Simulation summary

compound, space group, theory, result
LiAgP2, Cc, r2SCAN, nearest neighbours (P–P) 2.17 Å; nearest neighbours (Ag–P) 2.45 Å; nearest neighbours (Li–P) 2.63 Å
Ti4Cu3Ga, R-3m, r2SCAN, nearest neighbours (Ti–Cu) 2.59 Å; nearest neighbours (Ti–Ga) 2.70 Å
Y2AgSn, Amm2, r2SCAN, nearest neighbours (Ag–Sn) 2.91 Å; nearest neighbours (Y–Ag) 3.11 Å
Ca5In4Sn, P4/mmm, r2SCAN, nearest neighbours (Ca–In) 3.29 Å; nearest neighbours (Ca–Sn) 3.32 Å
WPt9Zn2, P4/mmm, r2SCAN, nearest neighbours (Pt–Zn) 2.70 Å; nearest neighbours (Pt–Pt) 2.74 Å; nearest neighbours (W–Pt) 2.74 Å
Ca2Pt5Ge3, Ibam, r2SCAN, nearest neighbours (Pt–Ge) 2.40 Å; nearest neighbours (Ca–Pt) 3.13 Å
Tl2FeSnCl6, P-1, r²SCAN+U+rVV10, nearest neighbours (Fe–Cl) 2.43 Å; nearest neighbours (Sn–Cl) 2.78 Å; nearest neighbours (Tl–Cl) 3.20 Å
Na2CrIr2S6, C2/m, r2SCAN, nearest neighbours (Ir–S) 2.38 Å; nearest neighbours (Cr–S) 2.44 Å; nearest neighbours (Na–S) 2.85 Å
SrBe2MnF8, C2/m, r²SCAN+U, nearest neighbours (Be–F) 1.52 Å; nearest neighbours (Mn–F) 2.04 Å; nearest neighbours (Sr–F) 2.48 Å
Rb2KCu2Cl7, I4/mmm, r²SCAN+U+rVV10, nearest neighbours (Cu–Cl) 2.32 Å; nearest neighbours (Rb–Cl) 3.26 Å; nearest neighbours (K–Cl) 3.32 Å
MgRh4ZnAl2, P4/mmm, r2SCAN, nearest neighbours (Rh–Al) 2.58 Å; nearest neighbours (Rh–Zn) 2.58 Å; nearest neighbours (Mg–Rh) 2.61 Å
KNaHfCl6, P-31c, r²SCAN+rVV10, nearest neighbours (Hf–Cl) 2.46 Å; nearest neighbours (Na–Cl) 2.76 Å; nearest neighbours (K–Cl) 3.08 Å